Crystal; Case; Theory; Remark; Result
ZB GaN containing 8.33% magnesium and 4.17% niobium (cation basis); σ = 0, single SQS configuration, Ga42Mg4Nb2N48; HSE06 on r2SCAN+rVV10 geometries; not checked against measurements; energy relative to the wurtzite phase 60.6 meV per formula unit
polar orthorhombic (Pca21) HfO2 with Te on 12.5% of the cation sites; stress-free, one quasi-random Hf28Te4O64 cell, uniform polarization reversal with the polar and spacer layers swapping roles; r2SCAN; "the same calculation in r2SCAN+rVV10 missed its lab check; real films switch at far lower fields"; "intrinsic coercive field from the path's steepest slope (forward) 14.9 MV/cm; intrinsic coercive field from the path's steepest slope (backward) 13.4 MV/cm"